DFT results

Q: What does r²SCAN give for Nb2S3 in P21/m?
A: The per cent change in a-axis length for a unit-cell volume change of 1 per cent is 0.38, the percentage b-axis strain at 1% volumetric strain is 0.35 and the percentage change in lattice constant c for a volume change of 1% is 0.31.

Task: estimate the r²SCAN result for MgZnS2 in Pna21 (T = 300 K).
Answer: heat-carrier mean free path (median) 170 nm, median group velocity of heat-carrying phonons 2.7 km/s and median τ_ph (heat carriers) 56 ps

Task: estimate the r2SCAN + SOC result for PdP2 in C2/c (remark: The undoped crystal's own electrons and holes change the coefficient by 10 μV/K or more up to 10¹⁸ per cm³ at 600 K and up to 10¹⁹ at 900 K, and the second set's often at heavier doping and lower temperature too. Those values, of which some even have their sign reversed, hang on the gap, and on giving electrons and holes the same relaxation time. r2SCAN usually makes a gap too narrow. HSE06 gives these bands a gap of 0.99 eV).
Answer: ratio of electrical conductivity to relaxation time at 300 K without doping 0.00013 ×10¹⁸ per Ω m s, ratio of electrical conductivity to relaxation time at 600 K without doping 0.075 ×10¹⁸ per Ω m s and ratio of electrical conductivity to relaxation time at 900 K without doping 0.83 ×10¹⁸ per Ω m s

Task: estimate the r2SCAN+U result for Sc3CrO6 in R-3 (at 600 K).
Answer: cubic anharmonic force as a percentage of the harmonic force at classical thermal displacements 19, 100 × τ_4ph⁻¹/τ_total⁻¹ for heat-carrying modes 5 and off-diagonal contribution to lattice thermal conductivity in percent 12

Task: estimate the r2SCAN+rVV10 result for Zn2TeSe in I-42d.
Answer: per cent change in a-axis length for a unit-cell volume change of 1 per cent 0.34 and percentage change in lattice constant c for a volume change of 1% 0.32

Task: estimate the r²SCAN result for Cu2GaAlS4 in I-42m (T = 300 K).
Answer: phonon thermal conductivity (κ_ph) 9.0 W m-1 K-1, κ_lat without phonon-isotope scattering 9.0 W m-1 K-1, lattice thermal conductivity of a polycrystal with 100 nm grains 3.6 W m-1 K-1, lattice thermal diffusivity α_L 4.5 mm²/s, constant-volume volumetric heat capacity ρc_v 1.98 MJ/(m³ K) and heat-capacity-weighted anharmonic linewidth-to-frequency ratio in percent 2.6

Q: What does r2SCAN + SOC give for conduction-band electrons in BiTiNbO6 in P1?
A: The S at carrier concentration 1e+18 cm⁻³ and T = 900 K is -732 uV/K, the S at carrier concentration 1e+19 cm⁻³ and T = 900 K is -534 uV/K, the S at carrier concentration 1e+20 cm⁻³ and T = 900 K is -338 uV/K and the S at carrier concentration 1e+21 cm⁻³ and T = 900 K is -149 uV/K.

Q: What does r2SCAN+rVV10 and r2SCAN give for Th3P4-type Th3As4?
A: The wavenumber of the most intense infrared band is 158 cm^-1, the integrated intensity of the strongest infrared absorption band is 2128 km/mol, the total infrared intensity is 3362 km/mol and the maximum polar-mode LO frequency ω_LO is 202 cm^-1.

Task: estimate the r²SCAN result for Na2C3O2 in C2/c (remark: without LO-TO splitting).
Answer: highest-frequency Γ mode without LO–TO splitting 2067 cm^-1

Task: estimate the HSE06 + SOC result for electrons in ScInSe3 in Cmc21.
Answer: maximum power factor divided by relaxation time at 300 K 13 ×10¹⁰ W/(m K² s), maximum power factor divided by relaxation time at 600 K 26 ×10¹⁰ W/(m K² s) and maximum power factor divided by relaxation time at 900 K 38 ×10¹⁰ W/(m K² s)

Task: estimate the r2SCAN + SOC result for ScAlCO in P63mc.
Answer: intrinsic Seebeck coefficient along the a axis at 900 K -146 uV/K and thermoelectric power of the undoped crystal parallel to the c axis at 900 K -274 uV/K

Task: estimate the HSE06 + SOC result for conduction-band electrons in MgGeN2 in I-42d.
Answer: S at carrier concentration 1e+18 cm⁻³ and T = 300 K -318 uV/K, S at carrier concentration 1e+19 cm⁻³ and T = 300 K -140 uV/K and S at carrier concentration 1e+20 cm⁻³ and T = 300 K -37 uV/K